With r²SCAN, we obtain for Al₃Sr₃Ge₂SbO₁₄ (P321) a largest Pockels coefficient of 1.24 pm/V, a largest n3r of 6.60 pm/V and a largest n3r over the permittivity along the field of 0.69 pm/V.
Calculations on Ti₂Y₂O₇ (Cmc2₁) with r²SCAN yield a largest Pockels coefficient of 10.6 pm/V, a largest n3r of 112 pm/V and a largest n3r over the permittivity along the field of 4.52 pm/V.
With r²SCAN, we obtain for Na5Nd4Ge4O16F (I-4) a largest Pockels coefficient of 0.68 pm/V, a largest n3r of 3.82 pm/V and a largest n3r over the permittivity along the field of 0.24 pm/V.
Calculations on hexagonal ZnLiSb (P6₃mc) with r²SCAN yield a largest Pockels coefficient of 6.81 pm/V, a largest n3r of 405 pm/V and a largest n3r over the permittivity along the field of 13.4 pm/V.
Calculations on stannite GaZn₂CuS₄ with r²SCAN yield a largest Pockels coefficient of 1.72 pm/V, a largest n3r of 27.1 pm/V and a largest n3r over the permittivity along the field of 3.01 pm/V.
Calculations on Sn₂PdFeNb₂ (I4̄2d) with r²SCAN yield a largest Pockels coefficient of 3.10 pm/V, a largest n3r of 377 pm/V and a largest n3r over the permittivity along the field of 9.23 pm/V.
Calculations on AlGeP (P3m1) with r²SCAN yield a largest Pockels coefficient of 0.88 pm/V, a largest n3r of 25.5 pm/V and a largest n3r over the permittivity along the field of 2.26 pm/V.
Calculations on CdZn2Te3 (Cc) with r2SCAN and r2SCAN+rVV10 yield a largest Pockels coefficient of 4.90 pm/V, a largest n3r of 106 pm/V and a largest n3r over the permittivity along the field of 10.1 pm/V.
With r²SCAN, we obtain for Li2ZnSiO4 (Pmn21) a largest Pockels coefficient of 1.31 pm/V, a largest n3r of 6.44 pm/V and a largest n3r over the permittivity along the field of 0.96 pm/V.
With r²SCAN, we obtain for InBiO₃ (R3c) a largest Pockels coefficient of 16.7 pm/V, a largest n3r of 205 pm/V and a largest n3r over the permittivity along the field of 7.36 pm/V.
With r²SCAN, we obtain for langasite-type TaAl₃Ca₃Si₂O₁₄ a largest Pockels coefficient of 0.96 pm/V, a largest n3r of 5.10 pm/V and a largest n3r over the permittivity along the field of 0.37 pm/V.
With r²SCAN, we obtain for orthorhombic ZnGeN₂ (Pna2₁) a largest Pockels coefficient of 0.24 pm/V, a largest n3r of 3.14 pm/V and a largest n3r over the permittivity along the field of 0.31 pm/V.
With r2SCAN and r2SCAN+rVV10, we obtain for TaAg₃Se₃S (R3m) a largest Pockels coefficient of 0.48 pm/V, a largest n3r of 5.33 pm/V and a largest n3r over the permittivity along the field of 1.00 pm/V.
With r²SCAN, we obtain for AlGaMgO₄ (P4₁22) a largest Pockels coefficient of 0.03 pm/V, a largest n3r of 0.16 pm/V and a largest n3r over the permittivity along the field of 0.02 pm/V.
Calculations on SrBa₃N₂F₂ (Cm) with r²SCAN yield a largest Pockels coefficient of 16.7 pm/V, a largest n3r of 195 pm/V and a largest n3r over the permittivity along the field of 5.75 pm/V.
With r²SCAN, we obtain for MgAgYF₆ (P4₂nm) a largest Pockels coefficient of 0.71 pm/V, a largest n3r of 2.45 pm/V and a largest n3r over the permittivity along the field of 0.39 pm/V.
With r²SCAN, we obtain for Ga₄CaSrO₈ (Imm2) a largest Pockels coefficient of 1.43 pm/V, a largest n3r of 8.26 pm/V and a largest n3r over the permittivity along the field of 0.67 pm/V.
With r2SCAN and r2SCAN+rVV10, we obtain for CdAs2 (I4122) a largest Pockels coefficient of 0.41 pm/V, a largest n3r of 18.9 pm/V and a largest n3r over the permittivity along the field of 1.09 pm/V.
Calculations on SnAuLa₃S₇ (P6₃) with r²SCAN yield a largest Pockels coefficient of 0.94 pm/V, a largest n3r of 17.3 pm/V and a largest n3r over the permittivity along the field of 1.01 pm/V.
Calculations on orthorhombic TaLaO₄ with r²SCAN yield a largest Pockels coefficient of 14.5 pm/V, a largest n3r of 149 pm/V and a largest n3r over the permittivity along the field of 3.60 pm/V.
Calculations on Sn₂BeMgP₄ (I4̄) with r²SCAN yield a largest Pockels coefficient of 2.03 pm/V, a largest n3r of 56.5 pm/V and a largest n3r over the permittivity along the field of 4.89 pm/V.
Calculations on ScAl3N4 (Cm) with r²SCAN yield a largest Pockels coefficient of 2.08 pm/V, a largest n3r of 21.9 pm/V and a largest n3r over the permittivity along the field of 2.36 pm/V.
Calculations on In₂SiTe (I4̄2d) with r2SCAN and r2SCAN+rVV10 yield a largest Pockels coefficient of 6.30 pm/V, a largest n3r of 257 pm/V and a largest n3r over the permittivity along the field of 17.1 pm/V.
With r²SCAN, we obtain for HfYF₇ (P2₁) a largest Pockels coefficient of 0.50 pm/V, a largest n3r of 1.61 pm/V and a largest n3r over the permittivity along the field of 0.21 pm/V.
With r²SCAN, we obtain for Bi₄Pd₄Zr₃ (I4̄2m) a largest Pockels coefficient of 4.17 pm/V, a largest n3r of 392 pm/V and a largest n3r over the permittivity along the field of 16.5 pm/V.
Calculations on Ti₂Zr₃Pb₅O₁₅ (Cm) with r²SCAN yield a largest Pockels coefficient of 18.6 pm/V, a largest n3r of 261 pm/V and a largest n3r over the permittivity along the field of 6.44 pm/V.
With r2SCAN and r2SCAN+rVV10, we obtain for Bi₂MgCaBa (Cmc2₁) a largest Pockels coefficient of 4.35 pm/V, a largest n3r of 152 pm/V and a largest n3r over the permittivity along the field of 7.90 pm/V.
With r²SCAN, we obtain for AlGaN₂ (Pmc2₁) a largest Pockels coefficient of 1.27 pm/V, a largest n3r of 13.5 pm/V and a largest n3r over the permittivity along the field of 1.39 pm/V.
Calculations on AlCuSiSe₄ (I4̄) with r²SCAN yield a largest Pockels coefficient of 3.18 pm/V, a largest n3r of 54.0 pm/V and a largest n3r over the permittivity along the field of 6.39 pm/V.
With r²SCAN, we obtain for Mg2ZnS3 (Cc) a largest Pockels coefficient of 0.71 pm/V, a largest n3r of 6.21 pm/V and a largest n3r over the permittivity along the field of 0.88 pm/V.
With r²SCAN, we obtain for In₃BiSr₂O₈ (R3m) a largest Pockels coefficient of 7.24 pm/V, a largest n3r of 58.2 pm/V and a largest n3r over the permittivity along the field of 6.07 pm/V.
Calculations on BiZn2SbO6 (R3) with r²SCAN yield a largest Pockels coefficient of 24.0 pm/V, a largest n3r of 242 pm/V and a largest n3r over the permittivity along the field of 5.10 pm/V.